Computed values

ωB97M-V//ωB97X-D3(BJ) run on the gas-phase dissociative electron attachment e⁻ + MoF4 → MoF3 + F⁻ (remark: not checked against measurements) finished: minimum energy thermochemically required for the reaction at 0 K = 1.15 eV
PBE0-D3(BJ)//ωB97X-D3(BJ) run on dissociative (e,2e) ionization of gas-phase Bi(SH)2 to SH⁺ and neutral Bi(SH) (remark: not checked against measurements) finished: minimum energy thermochemically required for the reaction at 0 K = 12.40 eV
r2SCAN-D4//ωB97X-D3(BJ) run on gas-phase dissociative ionization e⁻ + n-C6H14 → CH3CH2CHCH2CH2CH3⁺ + H + 2 e⁻, parent molecule: hexane finished: minimum energy thermochemically required for the reaction at 0 K = 10.94 eV
B2GP-PLYP-D3(BJ)//ωB97X-D3(BJ) run on gas-phase dissociative attachment (e + TiCl(NH2)3 → NH2⁻ + TiCl(NH2)2) (remark: not checked against measurements) finished: minimum energy thermochemically required for the reaction at 0 K = 3.01 eV
CCSD(T)//ωB97X-D3(BJ) run on the gas-phase dissociative ionization e⁻ + AlMe(NMe2) → Al(NMe2) + CH3⁺ + 2 e⁻ (remark: not checked against measurements) finished: minimum energy thermochemically required for the reaction at 0 K = 11.44 eV
B2GP-PLYP-D3(BJ)//ωB97X-D3(BJ) run on gas-phase dipolar dissociation SiF3(OAc) + e⁻ → SiF3⁻ + OAc⁺ (rearranged) + e⁻ (remark: not checked against measurements) finished: minimum energy thermochemically required for the reaction at 0 K = 10.64 eV
B2GP-PLYP-D3(BJ)//ωB97X-D3(BJ) run on gas-phase ion-pair formation e⁻ + EtOH → OEt⁺ (rearranged) + H⁻ + e⁻, parent molecule: ethanol (remark: not checked against measurements) finished: minimum energy thermochemically required for the reaction at 0 K = 10.09 eV
r2SCAN-D4//ωB97X-D3(BJ) run on dissociative ionization of gaseous CrO2Cl2 into CrOCl2 + O⁺ + 2 e⁻ by electron impact (remark: not checked against measurements; the double hybrid and the other functionals disagree) finished: minimum energy thermochemically required for the reaction at 0 K = 18.37 eV
r2SCAN-D4//ωB97X-D3(BJ) run on gas-phase dissociative ionization e⁻ + AlMe(nBu) → Al(nBu)⁺ + CH3 + 2 e⁻ (remark: not checked against measurements) finished: minimum energy thermochemically required for the reaction at 0 K = 8.98 eV
CCSD(T)//ωB97X-D3(BJ) run on process SbBr(g) + e⁻ → Sb(g) + Br⁺(g) + 2e⁻ (remark: not checked against measurements) finished: minimum energy thermochemically required for the reaction at 0 K = 14.15 eV
ωB97M-V//ωB97X-D3(BJ) run on Cl⁻ formation from gaseous YCl3(NH3) by electron-induced ion-pair dissociation, leaving YCl2(NH3)⁺ (remark: not checked against measurements) finished: minimum energy thermochemically required for the reaction at 0 K = 7.69 eV
PBE0-D3(BJ)//ωB97X-D3(BJ) run on gas-phase dissociative ionization e⁻ + MoO(OEt) → MoO + OEt⁺ (rearranged) + 2 e⁻ (remark: not checked against measurements) finished: minimum energy thermochemically required for the reaction at 0 K = 10.73 eV
CCSD(T)//ωB97X-D3(BJ) run on the gas-phase dissociative electron attachment e⁻ + SiMe3(SMe) → SiMe2(SMe)⁻ + CH3 (remark: not checked against measurements) finished: minimum energy thermochemically required for the reaction at 0 K = 2.49 eV
r2SCAN-D4//ωB97X-D3(BJ) run on electron-attachment-induced O2CH loss from gas-phase In(O2CH)2 giving In(O2CH)⁻ (remark: not checked against measurements) finished: minimum energy thermochemically required for the reaction at 0 K = 1.71 eV
B2GP-PLYP-D3(BJ)//ωB97X-D3(BJ) run on gas-phase negative ion formation via e⁻ + IrFCl2 → IrCl2⁻ + F (remark: not checked against measurements) finished: minimum energy thermochemically required for the reaction at 0 K = 0.12 eV
r2SCAN-D4//ωB97X-D3(BJ) run on gas-phase dissociative electron attachment e⁻ + SiF2(NEtMe) → SiF(NEtMe) + F⁻ (remark: not checked against measurements) finished: minimum energy thermochemically required for the reaction at 0 K = 1.43 eV